First-principles data

Calculations on SrSF [C2/m] with AFQMC yield a crystal binding energy relative to isolated atoms of 4.769 eV/atom.
With DD-RSH-CAM, we obtain for PoAl₂S₄ [I4/m] a calculated band gap Eg of 2.92 eV.
Calculations on CdZn₂S₂Te [P3m1] with HISS yield a calculated smallest valence-to-conduction band gap at the same k-point of 1.540 eV.
Calculations on TiNbNi₈Ga₂ [P1̄] with r²SCAN yield a ρ of 8.693 g/cm^3, an average distance from each atom to its closest neighbor of 2.506 Å, a cell length a of 4.483 Å, a b-axis lattice constant of 5.843 Å, a c of 6.354 Å and an average distance from Ti to its 12 nearest neighbors of 2.561 Å.
Calculations on CsMgBeCl₅ [P1] with r2SCAN0 yield a volume per atom of 28.6 A^3/atom.
Calculations on In₄AsPSb₂ [Cm] with optB88-vdW yield a calculated band gap Eg of 0.00 eV.
With PET-OMat-S+D3(BJ) (machine-learned potential), we obtain for MgBi2O6 [P42/mnm] (+3% uniaxial strain along [001]) a min. optical phonon freq. at Γ (imag. as negative) of 26.39 cm⁻¹.
With r2SCAN+rVV10, we obtain for Cu2Al5 [C2/m] a volume per atom of 14.4 A^3/atom.